DFT results

## BiIn2 in P6_3/mmc, no. 194, after r2SCAN structural relaxation
PBEsol + Boltzmann transport with a constant relaxation time results
remark: the same calculation in r2SCAN missed its lab check on Hall coefficients for a constant mean free path; without dispersion, so weakly bound layers or chains may lie too far apart; a component's sign depends on the scattering that is assumed
ordinary weak-field Hall coefficient at 295 K (negative if electron-like) (field along a): -3.83 ×10⁻¹⁰ m³/C
ordinary weak-field Hall coefficient at 295 K (negative if electron-like) (field along c): 0.130 ×10⁻¹⁰ m³/C
ordinary weak-field Hall coefficient at 295 K (negative if electron-like) (averaged over directions): -2.51 ×10⁻¹⁰ m³/C

## RP-phase Sr2ZrO4, film orientation: (001), biaxial strain: 0%, space group: P42/ncm, axes: ideal Ruddlesden-Popper cell with a ≤ b
PBEsol on r²SCAN+rVV10 geometries results
remark: not checked against measurements
mean Born effective charge of O along a: -2.64 e
mean Born effective charge of O along b: -2.64 e
mean Born effective charge of O along c: -2.56 e

## glassy InGaZnO4, O atom (bonded to 3 Ga; 2.86 Å from the defect) at interstitial H (charge -1; as H on metal; nearest metals Zn at 1.7 Å, Ga at 1.7 Å, Zn at 2.7 Å, Ga at 3.2 Å and Ga at 3.2 Å)
HSE06 on r²SCAN geometries results
remark: such values missed their lab check; a learned potential made the glass; usually not the lowest form at this charge
quadrupole coupling C_Q of ¹⁷O: 3.51 MHz

## the gas-phase reaction InMe2(NiPr2) → InHMe2 + iPrN=CMe2
ωB97M(2)//PBE0-D3(BJ) results
remark: not checked against measurements
reaction enthalpy at 298 K: 90.6 kJ/mol

## bare copper(111), reaction RuO4 → RuO3* + O* at a full inhibitor layer of (dimethylamino)dimethyl(octyl)silane (bound by SiMe2(nOct)(NMe2) → SiC12H28N* + ½ H2; 1.3 per nm²), at a gas pressure of 10 Pa, in a 1.48 nm² simulation cell
transition-state theory on optB88-vdW//r²SCAN+rVV10 results
remark: not checked against measurements; with estimated vibrations
Arrhenius activation energy of the reaction from the adsorbed state (250 °C): 0.88 eV
log10 of the rate constant of the reaction from the adsorbed state in s⁻¹ (250 °C): 4.7
log10 of the reverse rate constant in s⁻¹ (250 °C): 12.4
log10 of the forward rate per site in s⁻¹, ignoring the reverse reaction (250 °C): 4.1

## amorphous gallium-zinc oxide (1:2 Ga:Zn), Zn atom (bonded to 3 O; to 4 O without the defect; 1.52 Å from the defect) at an O vacancy (charge 0; the missing O was bonded to 1 Ga and 3 Zn; nearest metals Zn at 1.5 Å, Ga at 1.7 Å, Zn at 2.0 Å, Zn at 3.1 Å and Zn at 3.2 Å)
HSE06 on r²SCAN geometries results
remark: such values missed their lab check; a learned potential made the glass
quadrupole coupling C_Q of ⁶⁷Zn: 35.3 MHz

## gas-phase reaction Co(dmap)3 + H2O → Co(OH)(dmap)2 + Hdmap, dmap: 1-dimethylamino-2-propoxo
ωB97M(2)//PBE0-D3(BJ) results
remark: not checked against measurements; a ground state's spin is unsure; the barrier from the reactants' complex may be much higher
activation enthalpy at 298 K (one step, from separated reactants): 31.9 kJ/mol

## a 3-atom Pt cluster on Si(111), with one CH3 on each top Si atom, lowest heaped or upright form
r²SCAN+rVV10 results
remark: may include a change of the surface itself
shortest Pt-Pt distance within the cluster: 2.46 Å
shortest distance to a surface H atom: 1.77 Å
net Bader charge on the cluster: -1.53 e
net Hirshfeld spin moment on the cluster: 0.8 μB
adhesion energy against the free cluster frozen in this shape (positive if bound): 2.72 eV

## HfZrO4 in Pc, vacancy of Hf, polar orthorhombic phase, Hf and Zr in alternate (001) planes, charge -1, spin 1/2, about C1 symmetry, nucleus: Zr with 7 O at 2.04 to 2.29 Å, 5.12 Å from the atom with the most spin
DFT-HSE06 results
remark: the state is in doubt; the isotropic part lacks core polarization
axial ⁹¹Zr hyperfine coupling b (A∥ = a + 2b): -0.09 MHz

## one Ta atom on free-standing monolayer h-BN with a four-atom hole (one N and its three neighbours) whose 6 rim atoms each carry one H, where it lands
r²SCAN+rVV10 results
remark: this method missed its lab check
distance from the sheet's mid-plane: 1.54 Å

## splitting of chemisorbed CHCHC into adsorbed C2H2 and adsorbed C on C54-TiSi2(111) terminated by Si
harmonic transition-state theory on rev-vdW-DF2 results
remark: this method missed its lab check on barriers; the saddle has no imaginary mode on a rigid slab
log10 of the forward rate constant in s⁻¹ (200 °C): 0.8
log10 of the forward rate constant in s⁻¹ (300 °C): 3.0
log10 of the forward rate constant in s⁻¹ (400 °C): 4.5

## InN, arsenic atom occupying a nitrogen lattice site
r²SCAN with HSE06 band edges results
remark: a further charge may be stable; this method missed its lab check
highest stable charge: 1 e
lowest stable charge: 0.00 e

## gas-phase reaction Al(CH3CH(CH2)CH3)2(CH3) → AlH(CH3CH(CH2)CH3)(CH3) + CH3C(CH2)CH3
optB88-vdW//PBE0-D3(BJ) results
remark: the same calculation in ωB97M-V missed its lab check on main-group barriers; the saddle lies below the separated products
activation enthalpy at 298 K (one step): 82.2 kJ/mol

## CO2 adsorbed on TiN(111), with a full layer of NH in the places of the next N, coverage 1.08 per nm², intact
vdW-DF2 results
remark: not checked against measurements; an idealized termination; at best metastable, as a reacted form is lower in r2SCAN+rVV10
adsorption energy (negative if bound): -0.18 eV

## CdTe in F-43m, no. 216, 90° Lomer dislocation, b = 1/2⟨110⟩, line direction ⟨110⟩, slip plane (001), lowest-energy core found, periodic dislocation dipole, core separation 23 Å
DFT-r2SCAN results
remark: not checked against measurements; the crystal between the cell's cores is strongly sheared
lowest change in an atom's Voronoi volume from the bulk (at the Te core): -7.5 %
highest change in an atom's Voronoi volume from the bulk (at the Te core): 16.4 %

## Hf in P63/mmc, I1 stacking fault on (0001)
PBEsol on r²SCAN geometries results
remark: not checked against measurements
fault energy: 190 mJ/m²

## polar Pca2₁ phase of ZrO2 with 6.25 cat.% Ga and compensating vacancies on 1.56% of O sites, (111) film, 0% biaxial strain, Zr30Ga2O63 SQS cell, single domain, axis 1 = long axis, axis 3 ∥ P (fluorite reference)
r²SCAN+rVV10 results
clamped-ion piezoelectric constant e33: 0.58 C/m²
internal-strain part of the piezoelectric constant e33: -1.99 C/m²
clamped-ion elastic constant C33: 432 GPa

## reaction HI* → H* + I* on Al/Ni-terminated NiAl(110) precovered with 10.7 O per nm², surface cell area 0.94 nm²
r²SCAN+rVV10//rev-vdW-DF2 results
remark: the same calculation in rev-vdW-DF2 missed its lab check on clean surfaces' barriers; the surface itself rearranges; the saddle is mainly another motion than the bond's breaking
reverse activation barrier from the separately adsorbed products: 1.96 eV

## gas-phase dissociative electron attachment e⁻ + SeH(OiPr) → Se(OiPr) + H⁻
ωB97M-V//ωB97X-D3(BJ) results
remark: not checked against measurements
thermochemical threshold energy at 0 K: 2.13 eV

## single Bi atom on Se-deficient freestanding monolayer 1H-WSe2, two neighbouring Se atoms removed from the top surface, at the site where it settles coming from above, 79 atoms per repeat unit of the sheet
r²SCAN+rVV10 results
highest filled level relative to the vacuum (on the atom's side): -5.22 eV
lowest empty level relative to the vacuum (on the atom's side): -4.88 eV

## zinc blende GaN with Zn on 4.17% of the cation sites and Hf on 4.17% of the cation sites, stress-free, one quasi-random Ga44Zn2Hf2N48 cell
r²SCAN+rVV10 results
volume per cation site: 22.97 Å³

## Al5W in P6_322, no. 182
DFT-PBEsol results
remark: not checked against measurements
Fermi surface area summed over both spins: 12.4 Å⁻²
mean Fermi velocity: 7.76 ×10⁵ m/s
density of states at the Fermi level: 0.161 states/(eV atom)

## amorphous indium gallium zinc oxide with an atomic ratio of In:Ga:Zn = 2:2:1, O atom (bonded to 2 Ga and 1 Zn at 1.83 to 1.93 Å), undefected host, quenched structure no. 6
HSE06 on r²SCAN geometries results
remark: such values missed their lab check; a learned potential made the glass
quadrupole coupling C_Q of ¹⁷O: 5.99 MHz

## hydrogenated amorphous silicon carbonitride (SiCN:H) with 39% H (modelled as Si36N22C28H54), one CO molecule, at one cell's bottleneck, in a ring of 13 Si, 10 C and 3 N atoms, centred 1.81 Å from the nearest atom of the undisturbed glass, closest contact O to H 2.27 Å, at the transition state
r²SCAN+rVV10 results
remark: the glass is a bond-switching model; for the intact gas, which may also react with the glass
harmonic wavenumber of the guest with the glass held still (highest mode): 2160 cm-1
harmonic wavenumber of the guest with the glass held still (2nd highest mode): 210 cm-1
harmonic wavenumber of the guest with the glass held still (3rd highest mode): 210 cm-1
harmonic wavenumber of the guest with the glass held still (4th highest mode): 160 cm-1
harmonic wavenumber of the guest with the glass held still (5th highest mode): 140 cm-1